| formula | symmetry | functional | remark | result |
|---|---|---|---|---|
| Ge3Si6C | Cm | GFN1-xTB (tight binding) | - | K0 89 GPa |
| Ru5PtAl6 | C2/m | r2SCAN | - | crystallographic density Dx 8.944 g/cm3; mean NN distance 2.566 Å; cell length a 8.452 Å; b 5.974 Å; lattice constant c 6.687 Å; conventional unit cell angle β 108.5 ° |
| Y4PSb3 | Cmmm | r2SCAN | without LO-TO splitting | ω_max(Γ) 226 cm⁻¹ |
| BaYO₂Cl | P4mm, #99 | DD-r²SCANH | - | calculated Eg 6.01 eV |